First-principles data

compound, space group, system, theory, surface energy [J/m²]
ordered PbSe0.4Te0.6(100) surface, "I4/mmm, no. 139", 6.7 Å thin film, PBEsol, 0.50